Computed values

V₂WMoSi₈ (space group P2/m, No. 10), Si-site Bi (Bi_Si) (next to 1 Mo, 5 Si, 2 V and 2 W), 1 out of 16 | HSE06 (remark: doubtful: it includes the strain energy of another functional's geometry) | substitution energy E_sub: 3.38 eV
ZrCuGeAs (space group P4/nmm), Zn substituting for Cu, 1 in 8 | r²SCAN | a-axis lattice constant: 3.715 angstrom | length of lattice vector c: 9.721 angstrom | mean dopant–neighbour distance over the 8 closest atoms: 2.586 angstrom | change in average atomic volume: 0.731 %
GaSe, Te substituting for Se (site 1 of 3) in a sheet, 1 in 18 | HSE06 | E_vac − E_VBM: 5.96 eV
Rh₂Ga₅ (space group P1̄, No. 2), neutral vacancy on the Ga sublattice (V_Ga) (12-fold site), 28-atom simulation cell | r²SCAN | DOS within ~0.4 eV of EF: 0.237 states/eV per atom
LaY₂In (space group I4̄m2, No. 119), neutral vacancy on the In sublattice (V_In), vs. pure elements, 36 atoms/cell | HSE06 (remark: doubtful: it includes the strain energy of another functional's geometry) | energy of formation: 3.16 eV
Be₂In₄SiGeN₈ (space group Amm2, No. 38) | SevenNet-0 (machine-learned potential) | bulk modulus: 149 GPa
YTlGeBr₆(112̄0) slab (space group P312, No. 149), 14.4-Å-thick slab | HSE06 | average nearest-neighbor distance ⟨dNN⟩: 2.731 angstrom | slab thickness d between the centres of the outermost atoms: 13.74 angstrom | separation of the closest pair of atoms: 2.465 angstrom
delafossite CuAlO₂ (space group R3̄m, No. 166), Cu-site Pd (Pd_Cu), 1 out of 16 | MS1 (remark: doubtful: it includes the strain energy of another functional's geometry) | substitution energy E_sub: 0.51 eV
Li₂SrSnSe₄(100) slab (space group I4̄2m, No. 121), 7.0-Å-thick slab | HSE06 | average nearest-neighbor distance ⟨dNN⟩: 2.594 angstrom | slab thickness d between the centres of the outermost atoms: 6.588 angstrom | separation of the closest pair of atoms: 2.493 angstrom
Ca₂CdO₃(001) slab (space group Immm, No. 71), 10.0-Å-thick slab | HSE06 | calculated VBM–CBM gap: 2.58 eV
Ge₂SeTe (space group Pmc2₁, No. 26), ultrathin sheet, 1 layer thick | r2SCAN+rVV10 (remark: doubtful) | E_vac − E_VBM: 4.44 eV
AcHO₂(100) slab (space group P2₁, No. 4), 12.7-Å-thick slab | MS2 | E_vac − E_VBM: 4.55 eV
SrPtZn(112̄0) slab (space group P6̄m2, No. 187), 4.3-Å-thick slab | r²SCAN | average nearest-neighbor distance ⟨dNN⟩: 2.646 angstrom | slab thickness d between the centres of the outermost atoms: 3.130 angstrom | separation of the closest pair of atoms: 2.449 angstrom
Ca₂Ni₂Ga₃ (space group C2/m, No. 12) | r²SCAN | DOS within ~0.2 eV of EF: 0.385 states/eV per atom
FeAl₆ (space group Cmcm, No. 63), Al-site Ga (Ga_Al) (site 2 of 3), 1 out of 24 | r2SCAN+rVV10+SOC | DOS within ~0.4 eV of EF: 0.312 states/eV per atom
Ta₂WMo₆, (100)-cut slab, thickness t ≈ 12 Å (ordered-cell indices), Nb substitution at the outermost Mo sites | rev-vdW-DF2 | work function Φ: 3.72 eV
Ge3C (space group Imm2) | r²SCAN | E_form: 0.66 eV per atom
Au₅Ag₆Sn(001) slab (space group Immm, No. 71), 18.4-Å-thick slab | r²SCAN (remark: doubtful) | DOS within ~0.2 eV of EF: 0.295 states/eV per atom
Sc3Ru3Ge2Si (space group P-62m), (10-10) surface, 12.0 Å film | r2SCAN+SOC (remark: doubtful: it includes the strain energy of another functional's geometry) | surface formation energy: 2.08 J m-2
RhSn₄ (space group C2/m, No. 12), neutral vacancy on the Sn sublattice (V_Sn), rhodium-rich, 30 atoms/cell | HSE06 (remark: doubtful: it includes the strain energy of another functional's geometry) | energy of formation: 0.99 eV
TaIr2Cu (space group I4/mmm), (100) surface, 4.0 Å film | r²SCAN | DOS within ~0.2 eV of EF: 0.803 states/eV per atom
Sr₂CaIn₂As₄ (space group C2/m, No. 12) | MACE-MPA-0 (machine-learned potential) | volume per atom: 28.1 Å³ per atom
Y₂Pd₂Ga (space group P4/mbm, No. 127) | PET-OMAD-S (machine-learned potential) | E_form: -0.85 eV per atom
AgIn₁₂Bi₆(0001) slab (space group R3̄, No. 148), 9.2-Å-thick slab | PBEsol | DOS within ~0.2 eV of EF: 0.436 states/eV per atom